{"formula": "interface between Cd and AlSb(001)", "xc": "DFT-r2SCAN", "interfacial energy per unit area (γ_int) [J/m2]": 0.48}
{"formula": "interface between TiRh3 and F-terminated diamond(100)", "xc": "DFT-r2SCAN", "interfacial energy per unit area (γ_int) [J/m2]": -1.92}
{"formula": "interface between LaPt2 and c-BN(001)", "xc": "DFT-r2SCAN", "interfacial energy per unit area (γ_int) [J/m2]": 3.21}
{"formula": "interface between WSi2 and BeTe(001)", "xc": "DFT-r2SCAN", "interfacial energy per unit area (γ_int) [J/m2]": 2.45}
{"formula": "interface between Ni2In3 and Ga2AsSb(001)", "xc": "DFT-r2SCAN", "interfacial energy per unit area (γ_int) [J/m2]": 0.69}
{"formula": "interface between YIn and c-BN(001)", "xc": "DFT-r2SCAN", "interfacial energy per unit area (γ_int) [J/m2]": 2.30}
{"formula": "interface between Pt2Sn3 and AlGaN2(0001)", "xc": "DFT-r2SCAN", "interfacial energy per unit area (γ_int) [J/m2]": 1.46}
{"formula": "interface between MoNi4 and AlGaAs2(001)", "xc": "DFT-r2SCAN", "interfacial energy per unit area (γ_int) [J/m2]": 0.89}